DFT results

BaAg2GaGe (P4/nmm), (100) surface, 4.5 Å film by HSEsol (remark: doubtful: it includes the strain energy of another functional's geometry) -> surface energy γ 0.77 J m⁻²
Hf5ZrVN7 (R3m) by r2SCAN (remark: not the ground state; doubtful) -> unit cell dimension a 3.183 Å, unit cell dimension c 53.91 Å
Ta₂CrWN₂ (P4mm) by PBEsol -> incompressibility 336 GPa
Sc₂Pd₂Ag (P4/mbm), neutral Sc vacancy, 30-atom cell by r²SCAN+SOC -> mean density of states in a window of roughly ±0.4 eV centred on EF 0.546 states/eV per atom